{"formula": "TaAgS2", "sg": "P63/mmc", "case": "(10-10) surface, 11.4 Å film", "xc": "HISS+SOC", "vacuum work function [eV]": 4.51}
{"formula": "Sr₂ZrTaO₆", "sg": "Fm-3m", "xc": "r²SCAN", "ρ_calc [g/cm^3]": 6.597, "average nearest-neighbor distance ⟨dNN⟩ [angstrom]": 2.187, "unit cell dimension a [angstrom]": 8.179, "avg. distance from Sr to its 12 NNs [angstrom]": 2.892}
{"formula": "ordered In₀.₂₅Ga₀.₇₅P₀.₅As₀.₅", "sg": "P-4m2", "case": "Ge atom occupying a P lattice site, 1/8 substitution", "xc": "r²SCAN", "substitution energy E_sub [eV]": 1.52}
{"formula": "ordered Hf₂In₀.₅Ga₀.₅", "sg": "P4/mcc", "case": "neutral Hf antisite on the Ga site, supercell of 24 atoms", "xc": "r²SCAN", "mean outward NN displacement Δr around the defect [angstrom]": 0.054, "maximum host-atom displacement Δr_max [angstrom]": 0.064}
{"formula": "MgLa2Zn3Al4", "sg": "P-4m2", "case": "neutral Zn vacancy (4-fold site), 30-atom cell, from the pure elements", "xc": "PBEsol", "defect formation enthalpy ΔHf [eV]": 2.23}
{"formula": "Cs2TcBr4I2", "sg": "I4/mmm", "case": "(100) surface, 7.8 Å film", "xc": "HSE06", "D(E) averaged from about 0.2 eV below to about 0.2 eV above EF [states/eV per atom]": 0.544}
{"formula": "BaTeSe", "sg": "Imm2", "xc": "HSE06", "D(E) averaged from about 0.4 eV below to about 0.4 eV above EF [states/eV per atom]": 0.143}
{"formula": "copper metasilicate (CuSiO₃)", "sg": "Pmma", "case": "Bi atom occupying a Si lattice site, 1/6 substitution", "xc": "BEEF-vdW", "remark": "not the ground state; doubtful: the cell isn't fully relaxed", "M_tot per cell [Bohr magnetons]": 5, "maximum spin magnetic moment on a single atom [Bohr magnetons]": 0.612}
{"formula": "Ca3SeC3", "sg": "P-6m2", "xc": "HSE06", "computed smallest valence-to-conduction band gap at the same k-point [eV]": 2.775, "reciprocal of the direction-averaged inverse hole effective mass [m_e]": 0.650}
{"formula": "trizinc diantimonide (Zn₃Sb₂)", "sg": "P-1", "xc": "PBEsol", "D(E) averaged from about 0.4 eV below to about 0.4 eV above EF [states/eV per atom]": 0.090}
{"formula": "KGaSe2", "sg": "C2/c", "case": "(001) surface, 5.4 Å film", "xc": "optB88-vdW", "remark": "doubtful: it includes the strain energy of another functional's geometry", "surface energy [J m-2]": 0.41}
{"formula": "tantalum dihydride (TaH₂)", "sg": "Fm-3m", "case": "(111) slab, thickness t = 15.6 Å", "xc": "r2SCAN+SOC", "D(E) averaged from about 0.2 eV below to about 0.2 eV above EF [states/eV per atom]": 0.363}